First-principles data

1. MoOCl4 adsorbed on bare Ru(0001), coverage 0.99 per nm², reacted: split into MoOCl (on Ru) and 3 × Cl (on Ru), 3 Mo-Cl bonds opened: rev-vdW-DF2 shortest bond from adsorbate Mo to surface Ru 2.31 Å
2. gaseous CFCl, name: chlorofluoromethylene: ωB97M-V//ωB97X-D3(BJ) change in the cation's energy on relaxing from the neutral's geometry -0.86 eV, change in the anion's energy on relaxing from the neutral's geometry -0.44 eV
3. initially bare NiAl(110), after adsorbing 8.7 S per nm², removal of one surface atom as Ni(g), 0.92 nm² cell: rev-vdW-DF2//r2SCAN+rVV10 (remark: not checked against measurements; a rebuilt layer, which a real surface needn't reach; an upper bound) removal energy (at the easiest site found, with any ligands taken from the surface) 5.23 eV
4. diamond (C), N$_\text{C}$-Si$_\text{C}$ pair, most stable configuration of each charge state: r2SCAN relaxation volume (charge 0) 10.4 Å³, slope of the formation energy with tensile biaxial strain in the (001) plane (charge 0, minimum over orientations) -562 meV/%, slope of the formation energy with tensile biaxial strain in the (001) plane (charge 0, maximum over orientations) -439 meV/%, slope of the formation energy with tensile strain under uniaxial stress along [110] (charge 0, minimum over orientations) -365 meV/%, slope of the formation energy with tensile strain under uniaxial stress along [110] (charge 0, maximum over orientations) -186 meV/%
5. amorphous SiO$_2$ with 4.1 Si-CH$_3$ groups/nm², surface C atom (bonded to 3 H, and to N of the adsorbate; 2.4 Å above the adsorbate-free surface's top heavy atom) beside reacted NF3 (split into CH3F2N (with CH3 from the slab, with no bond to the surface) and F (on Si)), surface coverage 0.69 nm⁻²: r2SCAN+rVV10 (remark: one small patch, and a learned potential made the glass; other products may be lower) bond length C-H 1.09 Å, bond length C-N (to the adsorbate) 1.46 Å
6. L12 Al$_3$Zr, r2SCAN-relaxed structure: LAK + Boltzmann transport with a constant relaxation time (remark: the same calculation in r2SCAN missed its lab check on Hall coefficients for a constant mean free path) ordinary weak-field Hall coefficient at 295 K (negative if electron-like) -2.17 ×10⁻¹⁰ m³/C
7. cation-deficient wurtzite GaN with 4.17% of cation sites vacant to compensate O on 12.5% of anion sites, Ga$_{46}$N$_{42}$O$_6$ cell at its equilibrium lattice parameters: LDA (remark: not checked against measurements) static permittivity perpendicular to c (at fixed strain) 9.38, static permittivity along c (at fixed strain) 10.64
8. Zr-alloyed SrTiO$_3$ perovskite with 1 Zr on the Ti sublattice per 4 formula units, epitaxial (001) film, +3% in-plane biaxial strain, P1 symmetry: HSE06 on r2SCAN+rVV10 geometries (remark: not checked against measurements; for one orientation of the dopants; its symmetry isn't settled) calculated band gap 4.23 eV
9. O-substituted GaN (P63mc, N-site dopant fraction 2.78%, dopant concentration 1.2×10²¹ cm⁻³), neutral dopants in a periodic supercell, undoped r2SCAN lattice parameters, without SOC: LAK on r2SCAN geometries (remark: not checked against measurements) band velocity relative to the undoped band's (corrected for the array's band folding, at the Fermi surface) 0.99, spectral weight kept by the unfolded band (at the Fermi surface) 86 %, share of the band on O (at the Fermi surface) 4.1 %, share of the band on the replaced atom before doping (at the Fermi surface) 1.7 %
10. HfZrO4 in Pc, vacancy of O next to a vacancy of O, polar orthorhombic phase, Hf and Zr in alternate (001) planes, charge -1, spin 1/2, on the O site with 2 Hf and 2 Zr at a mean 2.19 Å and the O site with 2 Hf and 2 Zr at a mean 2.19 Å, about C1 symmetry, nucleus: Zr with 5 O at 2.12 to 2.28 Å, with the most spin: PBEsol on HSE06 geometries (remark: hardly checked against measurements for such a metal; this charge is never the stable one; the orbital term is left out, and may be large; the isotropic part lacks core polarization) axial ⁹¹Zr hyperfine coupling b (A∥ = a + 2b) 8.78 MHz
11. P42/nmc ZrO$_2$ containing 4.69% uncompensated V_O per O site, Zr$_{32}$O$_{61}$ cell at its equilibrium lattice parameters: PBEsol (remark: not checked against measurements) shortest edge of the pseudocubic cell 5.061 Å, middle edge of the pseudocubic cell 5.062 Å, longest edge of the pseudocubic cell 5.158 Å
12. Lu2AlSi2 in Immm, r2SCAN structure, axes a < b < c: PBEsol ballistic conductance per area (across the (001) plane) 0.336 ×10¹⁵ S/m², ballistic conductance per area (across the (100) plane) 0.460 ×10¹⁵ S/m², ballistic conductance per area (across the (010) plane) 0.656 ×10¹⁵ S/m², ballistic conductance per area (across the (110) plane) 0.539 ×10¹⁵ S/m², ballistic conductance per area (across the (101) plane) 0.447 ×10¹⁵ S/m², ballistic conductance per area (across the (011) plane) 0.587 ×10¹⁵ S/m²